trigonal GaAu2Cu9 (#164) / optPBE-vdW / density of states within about 0.4 eV of the Fermi energy: 0.318 states/eV per atom
orthorhombic Ta3Ir6Cu2Au (#71) / r²SCAN / density of states within about 0.4 eV of the Fermi energy: 0.528 states/eV per atom / maximum zone-centre vibrational frequency of the computational cell: 201.2 1/cm / enthalpy of mixing ΔH_mix from the I4/mmm end members TaIr2Cu and TaIr2Au: 1.440 meV/atom
orthorhombic ZrTi7C2N2 (#44) / LAK / density of states within about 0.4 eV of the Fermi energy: 0.513 states/eV per atom
monoclinic Sc3Co6Cd2In (#12) / GGA-PBEsol / density of states within about 0.4 eV of the Fermi energy: 1.062 states/eV per atom / spin polarization P close to the Fermi level: -28.19 % / Voigt–Reuss–Hill shear modulus: 61.40 GPa / E_Hill: 161.0 GPa / maximum zone-centre vibrational frequency of the computational cell: 267.3 1/cm / maximum site-projected spin moment: 0.256 μB
orthorhombic TaTi2Mo9 (#71) / HSE / density of states within about 0.4 eV of the Fermi energy: 0.494 states/eV per atom / enthalpy of mixing ΔH_mix from the Immm end members TiMo3 and TaMo3: 1.211 meV/atom
Ti3C2Ge (P63/mmc) / LDA+SOC / density of states within about 0.4 eV of the Fermi energy: 0.323 states/eV per atom
orthorhombic Ti2Ta2SeS (#74) / BEEF-vdW / density of states within about 0.4 eV of the Fermi energy: 0.603 states/eV per atom / enthalpy of mixing ΔH_mix from the P4/nmm end members TiTaSe and TiTaS: 1.514 meV/atom
tetragonal VPd2Pt (#123) / GGA-PBEsol / density of states within about 0.4 eV of the Fermi energy: 0.996 states/eV per atom / spin polarization P close to the Fermi level: 71.96 % / maximum zone-centre vibrational frequency of the computational cell: 249.2 1/cm / maximum site-projected spin moment: 1.313 μB / enthalpy of mixing ΔH_mix from the Pm-3m end members VPt3 and VPd3: -16.05 meV/atom
tetragonal Zr4CoPd (#97) / HSE / density of states within about 0.4 eV of the Fermi energy: 0.921 states/eV per atom / maximum zone-centre vibrational frequency of the computational cell: 209.1 1/cm
orthorhombic FeNiCo2Ge8 (#71) / HSE / density of states within about 0.4 eV of the Fermi energy: 0.258 states/eV per atom / Voigt–Reuss–Hill shear modulus: 52.56 GPa / E_Hill: 137.7 GPa / maximum zone-centre vibrational frequency of the computational cell: 378.8 1/cm / VRH Poisson's ratio: 0.310 / longitudinal sound speed in the polycrystalline material: 5.282 km/s
orthorhombic CaZn2SiGe (#63) / LDA / density of states within about 0.4 eV of the Fermi energy: 0.245 states/eV per atom / maximum zone-centre vibrational frequency of the computational cell: 388.0 1/cm
trigonal NbV2Au9 (#164) / optB86b-vdW / density of states within about 0.4 eV of the Fermi energy: 1.262 states/eV per atom / spin polarization P close to the Fermi level: 24.70 % / maximum site-projected spin moment: 2.509 μB
TiSi4TaC6 (P3m1), +2.4% biaxial strain in the (10-10) plane / N12 (remark: doubtful: the average over energy may be far from the value at the Fermi level itself, and can even change the other way) / density of states within about 0.4 eV of the Fermi energy: 0.192 states/eV per atom
CuAu-I-type PtMn, (110) plane strained biaxially by +0.75% / GGA-PBEsol / density of states within about 0.4 eV of the Fermi energy: 0.628 states/eV per atom / maximum zone-centre vibrational frequency of the computational cell: 230.9 1/cm / maximum site-projected spin moment: 3.517 μB / energy relative to the unstrained structure: 1.417 meV/atom / mean biaxial stress (tension positive): 2.208 GPa; vs experimental value: unstrained PtMn (P4/mmm): ordered moment = 4.3 μB (for Mn, atomically ordered)
hexagonal Ca3As2P (#189), under uniaxial strain of +0.75% in the [0001] direction / rVV10 / density of states within about 0.4 eV of the Fermi energy: 0.092 states/eV per atom
orthorhombic YPt2Zn3 (#65) / r2SCAN+SOC / density of states within about 0.4 eV of the Fermi energy: 0.441 states/eV per atom
monoclinic Zr3TiAu4Al4 (#12) / PBEsol+SOC / density of states within about 0.4 eV of the Fermi energy: 0.738 states/eV per atom / maximum site-projected spin moment: 0.411 μB / highest atom-resolved orbital moment mL in absolute value: 0.011 μB
monoclinic Hf3TaRh4 (#8) / GGA-PBEsol / density of states within about 0.4 eV of the Fermi energy: 0.630 states/eV per atom / Voigt–Reuss–Hill shear modulus: 41.96 GPa / E_Hill: 117.4 GPa / maximum zone-centre vibrational frequency of the computational cell: 208.9 1/cm / enthalpy of mixing ΔH_mix from the P21/m end members TaRh and HfRh: 20.34 meV/atom / VRH Poisson's ratio: 0.399
monoclinic Nb4PdIn (#10) / HSE / density of states within about 0.4 eV of the Fermi energy: 0.479 states/eV per atom
Sc2Ag2AlGa (Amm2) / r²SCAN / density of states within about 0.4 eV of the Fermi energy: 0.608 states/eV per atom / maximum zone-centre vibrational frequency of the computational cell: 310.3 1/cm
trigonal Ti4S3Se3Te2 (#156) / HSE / density of states within about 0.4 eV of the Fermi energy: 0.324 states/eV per atom
monoclinic TaWSe3S (#6) / HSE06+D3(BJ) / density of states within about 0.4 eV of the Fermi energy: 0.347 states/eV per atom
tetragonal MgRhN (#131) / MS-B86bl / density of states within about 0.4 eV of the Fermi energy: 0.362 states/eV per atom
rhombohedral MgPt3S8 (#166) / rVV10 / density of states within about 0.4 eV of the Fermi energy: 0.465 states/eV per atom / second-order elastic constant C11: 125.8 GPa / second-order elastic constant C12: 50.42 GPa / second-order elastic constant C13: 23.83 GPa / second-order elastic constant C33: 76.87 GPa / second-order elastic constant C44: -3.04 GPa
trigonal Ti2CO (#164), using the Ti2CN cell parameters / HSE / density of states within about 0.4 eV of the Fermi energy: 0.381 states/eV per atom
trigonal Ta3Ge2Sn (#156) / r²SCAN / density of states within about 0.4 eV of the Fermi energy: 0.608 states/eV per atom
orthorhombic W3Zn2CdAl6 (#69) / WC / density of states within about 0.4 eV of the Fermi energy: 0.137 states/eV per atom
rhombohedral VAu3 (#166) / PBEsol+SOC / density of states within about 0.4 eV of the Fermi energy: 1.003 states/eV per atom / maximum site-projected spin moment: 2.456 μB / highest atom-resolved orbital moment mL in absolute value: 0.055 μB
SiGe (Iba2) / BEEF-vdW / density of states within about 0.4 eV of the Fermi energy: 0.169 states/eV per atom / maximum zone-centre vibrational frequency of the computational cell: 403.4 1/cm
monoclinic TaNb3B3C (#8) / WC / density of states within about 0.4 eV of the Fermi energy: 0.331 states/eV per atom
tetragonal Zr6Ti4CuAg (#139) / HISS / density of states within about 0.4 eV of the Fermi energy: 0.753 states/eV per atom
CrPd2Zn (Fmmm) / r²SCAN / density of states within about 0.4 eV of the Fermi energy: 0.512 states/eV per atom / Voigt–Reuss–Hill shear modulus: 57.14 GPa / E_Hill: 151.9 GPa / maximum zone-centre vibrational frequency of the computational cell: 240.8 1/cm / maximum site-projected spin moment: 3.595 μB / VRH Poisson's ratio: 0.329